PdNi4 (space group R-3m)
functional: r2SCAN
density of states within about 0.2 eV of the Fermi energy: 1.253 states/eV per atom
spin polarization P close to the Fermi level: -74.68 %
largest single-site spin moment (m_max): 0.881 μ_B